- tetragonal TiZrCu2 (P4mm): r2SCAN+SOC formation energy from the elements -0.12 eV per atom
- monoclinic BaZnCu2 (C2/m): PET-OMAD-S (machine-learned potential) volume per atom 21.6 A^3/atom
- tetragonal PbMg4SeTe4 (I4/mmm), under 6 GPa pressure: LDA volume per atom 23.8 A^3/atom
- tetragonal Mo8Al3B (P422): MS1 volume per atom 14.5 A^3/atom
- monoclinic Lu3InC2F4 (Cm): PET-MAD-S 1.6 (machine-learned potential) modulus of rigidity (Hill average) 53.54 GPa, VRH-averaged elastic modulus E 132.9 GPa, Poisson's ratio νH in the Hill approximation 0.241, longitudinal sound speed in the polycrystalline material 4.204 km s⁻¹, transverse elastic wave velocity in the polycrystal 2.455 km s⁻¹, elastic-constant Debye temperature TD 337.7 K
- monoclinic RbTlIn2Cl4 (P2/m): PBEsol (remark: doubtful) effective mass of electrons 0.38 m_e
- cubic Na3TeF (Pm-3m), uniaxial [111] strain of +3.6%: HSE06 calculated smallest direct gap 3.338 eV
- Ti3NbAl2C2 (P3m1): PET-OMat-S (machine-learned potential) formation energy from the elements -0.70 eV per atom
- orthorhombic B5N3PAs (Imm2), under 2 GPa pressure: PBEsol calculated band gap Eg 0.15 eV
- cubic SrCa3Ag (Pm-3m): PET-OMAD-S (machine-learned potential) (remark: without LO-TO splitting) highest phonon wavenumber at q = 0 (without LO–TO splitting) 207 cm^-1
- trigonal MgBeZn4Te6 (P3m1): r2SCAN hole effective mass mh* harmonically averaged over directions 0.310 m_e
- LaCu2Ga3 (P6/mmm): PBEsol lowest Γ-point phonon frequency excluding acoustic modes (imaginary reported as negative) 78.81 cm^-1